First-principles data

Crystal; Symmetry; Case; Functional; Result
KTiOSe; Pmm2, #25; -0.75% (100) biaxial strain; DFT (PBEsol); "longest distance from O to its first shell of neighbours 1.914 Å; strain normal to the (100) plane 0.393 %"
InGaAl2O6; Cm, #8; +1.5% (010) biaxial strain; DFT (PBEsol); "longest distance from O to its first shell of neighbours 2.205 Å; strain normal to the (010) plane -0.830 %"
Hf3N2O3; Cmcm; +1.5% uniaxial strain along [001]; r2SCAN meta-GGA; "longest distance from O to its first shell of neighbours 2.329 Å; mean transverse strain -0.338 %"
Cu2InAlO4; C2/m, #12; +0.8% axial strain in the [010] direction; DFT-LDA; "longest distance from O to its first shell of neighbours 2.163 Å; mean transverse strain -0.172 %"
LiTi3O4; Cmmm, #65; under 15 GPa; r2SCAN meta-GGA; "longest distance from O to its first shell of neighbours 2.123 Å; change in volume -6.127 %"
TaNbO5; C2/m, #12; under 6 GPa; DFT (PBEsol); "longest distance from O to its first shell of neighbours 2.143 Å; change in volume -2.777 %"
InGa2AlO6; Cm, #8; +1.5% (010) biaxial strain; DFT (PBEsol); "longest distance from O to its first shell of neighbours 2.160 Å; strain normal to the (010) plane -0.867 %"
SnWO5; Pmn21, #31; -1% (001) biaxial strain; DFT (PBE); "longest distance from O to its first shell of neighbours 2.103 Å; strain normal to the (001) plane 1.106 %"
SiGe3O8; Immm; +1.5% biaxial strain in the (001) plane; DFT (PBEsol); "longest distance from O to its first shell of neighbours 1.918 Å; strain normal to the (001) plane -0.450 %"
HfTi2VO8; Pmmm, #47; -2% axial strain in the [001] direction; DFT (PBE); "longest distance from O to its first shell of neighbours 2.055 Å; mean transverse strain 0.274 %"
WTiO4; Cmmm; -; DFT (PBEsol); longest distance from O to its first shell of neighbours 2.013 Å
KLaZr2O6; Pmma, #51; +0.75% (001) biaxial strain; DFT (PBE); "longest distance from O to its first shell of neighbours 2.386 Å; strain normal to the (001) plane -0.513 %"
Ga3AsP2O12; C2; +1.6% biaxial strain in the (001) plane; r2SCAN meta-GGA; "longest distance from O to its first shell of neighbours 1.840 Å; strain normal to the (001) plane -0.801 %"
GdFeO3-type LaVO3; -; -0.5% (001) biaxial strain; DFT (PBE); "longest distance from O to its first shell of neighbours 2.014 Å; strain normal to the (001) plane 0.474 %"
CoNi3O4; P2/m, #10; +0.75% axial strain in the [100] direction; DFT (PBEsol); "longest distance from O to its first shell of neighbours 2.092 Å; mean transverse strain -0.290 %"
MgCu2TiO4; C2/m, #12; +1% (100) biaxial strain; DFT (PBE); "longest distance from O to its first shell of neighbours 2.145 Å; strain normal to the (100) plane -0.428 %"
β-Lu2Si2O7; -; -1.2% axial strain in the [100] direction; DFT (PBEsol); "longest distance from O to its first shell of neighbours 1.643 Å; mean transverse strain 0.431 %"
LiPd2FeO4; C2/m, #12; +2% (010) biaxial strain; DFT (PBE); "longest distance from O to its first shell of neighbours 2.052 Å; strain normal to the (010) plane -1.267 %"
CuH2AsO4; Pna21, #33; -1% axial strain in the [010] direction; DFT (PBE); "longest distance from O to its first shell of neighbours 1.714 Å; mean transverse strain 0.293 %"
Ta2O5; Cmmm, #65; +3% axial strain in the [100] direction; DFT (PBEsol); "longest distance from O to its first shell of neighbours 2.166 Å; mean transverse strain -0.808 %"
W2O3S3; Cmm2, #35; under 1 GPa; rev-vdW-DF2; "longest distance from O to its first shell of neighbours 1.890 Å; change in volume -9.928 %"
MnZnO2; Pmc21, #26; -; DFT (PBE); longest distance from O to its first shell of neighbours 2.073 Å
HfTi3O8; Cmmm; -; DFT (PBEsol); longest distance from O to its first shell of neighbours 2.060 Å
InGaScAlO6; Cm; at 2.5 GPa; DFT (PBE); "longest distance from O to its first shell of neighbours 2.211 Å; change in volume -1.794 %"